DFT results

Within r²SCANh, GdAg₂₄AlRh₆F₄₈ in P1̄, #2 is found to have a volumetric mass density of 6.41 g/cc and an energy relative to competing phases of 13 meV atom⁻¹.